[r²SCAN+rVV10 shifted to the HSE06 gap] Cs₂Ge₃Cl₈ (C2/m): absorption threshold for vertical transitions at α = 1 μm⁻¹ = 3.99 eV, calculated offset of the absorption onset above the band gap = 0.30 eV, absorption threshold for vertical transitions at α = 10 μm⁻¹ = 4.39 eV, absorption coefficient at 589 nm from direct transitions = 0.00 per μm, photovoltaic efficiency limit of a 0.5 μm film from direct optical transitions = 0.2 %
[DFT-r2SCAN] Y₃RuAl₃ (C2/m): mean Bader atomic volume of yttrium = 17.9 Å3, mean Bader atomic volume of ruthenium = 33.5 Å3, mean Bader atomic volume of aluminum = 24.1 Å3